DFT results

When Co2Fe3Si3 [Cmmm, no. 65] is calculated with DFT-PBEsol (remark: doubtful: the cell and its end members may not have kept one structure), the energy of mixing from Fe5Si3 and Co5Si3 in the Cmmm structure is 36.68 meV/atom.